Task: estimate the N12 result for tetragonal Fe1 Ge2 Mn1 [P4/mmm, #123] (-2.25% biaxial strain in the (100) plane) (remark: doubtful: the cell isn't fully relaxed).
Answer: density of states within about 0.2 eV of the Fermi level 0.750 states/eV per atom, mean Fermi velocity 2.946 10⁵ m/s, spin polarisation near the Fermi level -34.13 %, largest spin moment on one atom 0.604 μB, energy relative to the unstrained cell 15.06 meV/atom and mean in-plane stress, positive in tension -8.950 GPa

Task: estimate the TASK result for orthorhombic Au2 S4 Si1 Sr1 [I222, #23].
Answer: calculated band gap 2.49 eV

Task: estimate the PBEsol result for orthorhombic Bi2 S2 Se1 [Pnnm, #58] (remark: doubtful).
Answer: electron effective mass 0.16 m_e

Q: What does PBEsol give for triclinic As2 Cd1 Mg2 O8 [P1̄, #2]?
A: The volume is 12.9 Å³/atom.

Q: What does PBEsol give for orthorhombic Fe1 Mn1 Sn1 [Pnma, #62]?
A: The bulk modulus is 134 GPa.

Task: estimate the r2SCAN result for cubic Co1 Ru1 V6 [Pm3̄, #200] (-0.5% uniaxial strain along [001]).
Answer: density of states within about 0.2 eV of the Fermi level 0.771 states/eV per atom, energy relative to the unstrained cell 0.337 meV/atom and uniaxial stress, positive in tension -1.801 GPa

Q: What does MACE-MPA-0 (machine-learned potential) give for Ti3Ge [Pm-3n]?
A: The formation energy is -0.46 eV/atom.

Q: What does rVV10 give for monoclinic C₈H₈BrNO₂ [P2₁, #4] (at 2 GPa)?
A: The calculated band gap is 2.20 eV.

Q: What does PBEsol give for Sr2SnH8 [C2/m]?
A: The volume is 14.2 Å³/atom.

Q: What does HSE06 give for tetragonal Ba2 O7 Pb1 Sn2 [I4/mmm, #139] (at 10 GPa)?
A: The calculated band gap is 4.43 eV.

Q: What does r2SCAN give for orthorhombic Al1 As4 In5 Sb2 [Pmm2, #25] (+1.8% shear strain between [010] and [100])?
A: The mean distance to the nearest neighbour is 2.631 Å, the shortest distance from Al to its first shell of neighbours is 2.536 Å and the longest distance from Al to its first shell of neighbours is 2.651 Å.

Q: What does PBEsol give for Ti2Co3Cu [R-3m] (remark: without LO-TO splitting)?
A: The highest zone-center phonon is 407 cm-1.

Q: What does PBEsol+D3(BJ) give for monoclinic Bi1 Ga1 Na1 [C2/m, #12]?
A: The density of states within about 0.2 eV of the Fermi level is 0.112 states/eV per atom.

Task: estimate the PBEsol result for trigonal Ag1 Co4 Ir1 [P3m1, #156] (remark: without LO-TO splitting).
Answer: highest zone-center phonon 305 cm-1

Task: estimate the r²SCAN+rVV10 result for trigonal Hf2 S5 Ta1 Te1 [P3m1, #156].
Answer: elastic constant C33 40.14 GPa, elastic constant C44 11.67 GPa and Poisson's ratio (Hill average) 0.228

Q: What does r2SCAN give for cubic In1 N1 Y3 [Pm3̄m, #221] (remark: doubtful: two programs disagree under PBEsol)?
A: The density of states within about 0.2 eV of the Fermi level is 0.397 states/eV per atom.

Task: estimate the PBEsol result for tetragonal Nb1 Ni4 Pd2 Zn1 [P4̄m2, #115].
Answer: density of states within about 0.2 eV of the Fermi level 0.747 states/eV per atom

Task: estimate the PET-OMat-S (machine-learned potential) result for tetragonal Ni1 Re5 [P4/mmm, #123].
Answer: volume 14.4 Å³/atom

Q: What does PBEsol give for monoclinic Au8 Pb2 Sb1 [C2/m, #12]?
A: The calculated band gap is 0.00 eV.

Task: estimate the r2SCAN result for rhombohedral C5 Hf1 Ti3 W1 [R3m, #160].
Answer: formation energy -0.85 eV/atom

Q: What does r2SCAN give for monoclinic Ba3 Bi4 In2 [C2/m, #12]?
A: The volume is 39.1 Å³/atom.

Q: What does rev-vdW-DF2 give for bulk Janus 2H-MoSSe?
A: The formation energy is -0.62 eV/atom.

Task: estimate the PET-OMAD-S (machine-learned potential) result for orthorhombic Hf1 Rh1 [Pmma, #51] (remark: doubtful: it relaxed to a cell whose proportions differ from the given one's by over 8%).
Answer: shear modulus (Hill average) 27.49 GPa, Young's modulus (Hill average) 78.48 GPa, highest zone-centre vibration of the computed cell 152.5 cm⁻¹, Poisson's ratio (Hill average) 0.427, longitudinal speed of sound in a polycrystal 3.957 km/s and transverse speed of sound in a polycrystal 1.409 km/s

Task: estimate the HSE06 result for Y3GaO6 [Cmc21] (+1% biaxial strain in the (001) plane).
Answer: electron effective mass 0.45 m_e

Q: What does EAM (force field) give for orthorhombic Ta11 W1 [Cmmm, #65] (+4.5% biaxial strain in the (001) plane)?
A: The volume is 18.3 Å³/atom.

Task: estimate the HSE06 result for Sr2LuFeO6 [Fm-3m] (-2% biaxial strain in the (001) plane) (remark: not the ground state).
Answer: largest spin moment on one atom 2.777 μB

Task: estimate the LDA result for cubic Co4 Nb1 Pt1 [F4̄3m, #216] (+1.5% biaxial strain in the (001) plane).
Answer: magnetic moment 0.62 μB/atom

Q: What does TASK give for YbFCl [P4/nmm]?
A: The onset of strong absorption (10 per μm) is 9.360 eV, the reflectance at 589 nm is 6.254 %, the refractive index at 589 nm is 1.667, the extinction coefficient at 589 nm is 0.000, the refractive index at 193 nm is 1.820 and the extinction coefficient at 193 nm is 0.000.

Q: What does r2SCAN give for rhombohedral La1 O6 Sr2 Ta1 [R3̄, #148] (on the lattice of Ba2LaTaO6)?
A: The shear modulus (Hill average) is 51.19 GPa, the Young's modulus (Hill average) is 131.0 GPa, the elastic constant C11 is 183.7 GPa, the elastic constant C12 is 74.98 GPa and the elastic constant C13 is 51.68 GPa.

Task: estimate the r²SCAN+D3(BJ) result for HfVTi3S10 [P3m1].
Answer: volume 19.3 Å³/atom

Task: estimate the PBEsol result for tetragonal Br2 Cl2 Cr1 Rb2 [I4/mmm, #139] (spins alternating (110) planes).
Answer: density 3.665 g/cm³ and mean distance to the nearest neighbour 2.758 Å

Q: What does PBEsol give for trigonal In2 S1 Sn1 Te2 [P3m1, #156]?
A: The volume is 27.3 Å³/atom.